r2SCAN predicts that a (100) slab of Mn$_2$Pt$_5$Zn (approximately 8 Å thick, {110} in cubic notation, with vanadium replacing the outermost manganese) has a net spin moment of 0.90 μB per atom.
r2SCAN predicts that Cu$_3$In (P6$_3$/mmc) has a reflectivity at 589 nm of 77.92 %, an index of refraction at 589 nm of 0.623, a k at 589 nm of 2.942, an index of refraction at 193 nm of 1.119 and a k at 193 nm of 1.797.
PBEsol+DMFT predicts that a neutral O interstitial in La2ScFeO6 (P-1) (30-atom cell) (remark: not the ground state) has a largest local d moment surviving at long times in the paramagnet of 4.676 μB and a highest instantaneous on-site magnetic moment of the d electrons of 4.706 μB.
HSE06 predicts that Rb$_5$Cl$_4$I (C2/m) has a calculated electronic band gap of 4.96 eV.
HSE06 gives a $\mathrm{In_{V}}$ center in a sheet of HfZrVS$_6$ (on 1 of 4 sublattice sites) (remark: doubtful: the moment doesn't fit the electron count, so bands are partly filled on this k-mesh) a calculated largest eigenvalue gap in the neighborhood of the Fermi level of 1.036 eV, a calculated E$_{LUMO}$ − E$_{HOMO}$ of 0.000 eV, a total spin moment per cell of 2.974 μB and a largest on-site spin moment of 1.006 μB.
r2SCAN+rVV10 gives the (100) surface of AuAsTe (C2/m) (11.8 Å film) a near-Fermi-level density of states (DOS, window half-width ≈ 0.2 eV) of 0.430 states/eV per atom.
PET-OMat-S (machine-learned potential) gives InCdBr$_3$ (Pnma) an average volume per atom of 33.0 Å³/atom.
r2SCAN+rVV10 gives a neutral Ni-on-Ag antisite in NiAgIn4 (P4/mmm) (24-atom cell, from the pure elements) a formation energy of -0.33 eV.